Formula, Symmetry, System, Functional, Surface energy [J/m²]
triclinic NbLi7O6, P1, (10-1) surface plane, r2SCAN meta-GGA, 0.84
YCo3Ni2, Cmmm, (131) surface, r2SCAN meta-GGA, 1.98
tetragonal Ca7Sb3O2, I4/mmm, (001) surface plane, r2SCAN+rVV10, 0.61
orthorhombic ordered Hf0.5Ti0.5O2, P21212, (101) surface plane, r2SCAN meta-GGA, 1.24
monoclinic InSi3C3N, Pm, (010) surface plane, r2SCAN meta-GGA, 2.17
monoclinic CsAsTe2, P21/c, (021) surface plane, r2SCAN+rVV10, 0.25
Mg4Te3Se, Pmn21, (110) surface, r2SCAN+rVV10, 0.46
orthorhombic germanium monotelluride, Pnma, (001) surface plane, r2SCAN+D4, 0.30